Al2Au2Ca (#129)
functional: r2SCAN
interband part of Im ε(ω) at a photon energy of 0.5 eV: 101
interband part of Im ε(ω) at a photon energy of 0.75 eV: 77
interband part of Im ε(ω) at a photon energy of 1 eV: 40
interband part of Im ε(ω) at a photon energy of 1.25 eV: 23
interband part of Im ε(ω) at a photon energy of 1.5 eV: 20
interband part of Im ε(ω) at a photon energy of 2 eV: 12

BiInCa2As (#11)
functional: r2SCAN+rVV10
elastic shear modulus: 27.1 GPa
Young's modulus E: 68.4 GPa
negative ratio of transverse to axial strain: 0.26
calculated density: 5.67 g/cm3
hydrostatic bulk modulus: 47.9 GPa
elastic anisotropy index Aᵁ: 0.19

Mo3AlB4 (Pmmm)
functional: r2SCAN
average atomic basin volume of molybdenum from Bader analysis: 14.0 Å3
average atomic basin volume of aluminum from Bader analysis: 6.5 Å3
average atomic basin volume of boron from Bader analysis: 8.2 Å3

La2Mg3Ni2Al (Cm)
functional: r2SCAN
real dielectric function ε1(633 nm): -2.1
Im(ε) at 633 nm: 26

NbTe4 (P4/mcc)
functional: r2SCAN+rVV10
average atomic basin volume of niobium from Bader analysis: 14.8 Å3
average atomic basin volume of tellurium from Bader analysis: 33.1 Å3

KNa3Br4 (Cmmm)
functional: r2SCAN+rVV10
formation energy per atom: -1.83 eV atom⁻¹

Fe3Te2Se (#35)
functional: r2SCAN+rVV10
average atomic basin volume of iron from Bader analysis: 13.6 Å3
average atomic basin volume of tellurium from Bader analysis: 35.8 Å3
average atomic basin volume of selenium from Bader analysis: 29.7 Å3

Al2Ga4La3 (#12)
functional: r2SCAN
elastic shear modulus: 55.1 GPa
Young's modulus E: 131 GPa
negative ratio of transverse to axial strain: 0.19
calculated density: 5.66 g/cm3
hydrostatic bulk modulus: 68.8 GPa
elastic anisotropy index Aᵁ: 0.15